| crystal | space group | system | functional | volume [Å³ per atom] |
|---|---|---|---|---|
| SrPb2Te3 | No. 164 | - | MS0 | 35.6 |
| In4AlAs3Sb2 | No. 160 | -0.75% biaxial strain in the (0001) plane | MACE-MPA-0 (machine-learned potential) | 30.6 |